Computed values

When chalcopyrite zinc germanium arsenide is calculated with HSE06, the calculated widest gap near the Fermi level is 1.040 eV and the calculated gap between filled and empty levels is 1.040 eV. As measured, it has a band gap of 1.15 eV (chalcopyrite, 300 K).
We ran r²SCANh on a neutral S vacancy (site 4 of 4) in SnPt2S4Se2 [P3m1] (36-atom cell) and found that its calculated widest gap near the Fermi level is 0.772 eV and its calculated gap between filled and empty levels is 0.772 eV.
When a (10-10)-oriented Ga2GeRh2 surface [P-3m1] (t_film = 14.3 Å) is calculated with PBEsol, the density of states within about 0.2 eV of the Fermi level is 0.540 states/eV per atom.
When MoW5 [P4/mmm] is calculated with BLYP, the density of states within about 0.4 eV of the Fermi level is 0.536 states/eV per atom.